LaCa3H9 [No. 8] by DD-r2SCANH with spin-orbit coupling => computed bandgap 2.30 eV
Ir3SnTe5 [No. 10] by DFT (r2SCAN) => volumetric mass density 10.36 g/cm3, energy relative to competing phases 12 meV atom⁻¹, atomization energy per atom 4.35 eV/atom, DOS at EF 0.40 per eV per atom
CrSc22GdTe12Se24 [No. 25] by r2SCAN+rVV10 => formation energy -1.72 eV/atom
AgBeAuO4 [Cmme] by r2SCAN+rVV10 => volumetric mass density 7.51 g/cm3, energy relative to competing phases 68 meV atom⁻¹, atomization energy per atom 4.12 eV/atom